Calculated properties

Co₃Al₄ in No. 166; r2SCAN meta-GGA; G-modulus 94 GPa; E 228 GPa
K2GaAlS4 in I-4; r2SCAN meta-GGA; G-modulus 14 GPa; E 38 GPa
Ba4Zn3Fe2Si3O16 in P21; r2SCAN meta-GGA; G-modulus 37 GPa; E 96 GPa
BaCoPd₄ in No. 187; DFT (PBEsol); G-modulus 43 GPa; E 114 GPa
NiAl₃O₆ in No. 1; r2SCAN meta-GGA; G-modulus 133 GPa; E 339 GPa
MnAu₅ in No. 164; r2SCAN meta-GGA; G-modulus 19 GPa; E 54 GPa
K₃SiTe₃ in No. 12; r2SCAN meta-GGA; G-modulus 10 GPa; E 24 GPa
BaSr3Ti2Tc2O12 in P4/mmm; r2SCAN meta-GGA; G-modulus 109 GPa; E 274 GPa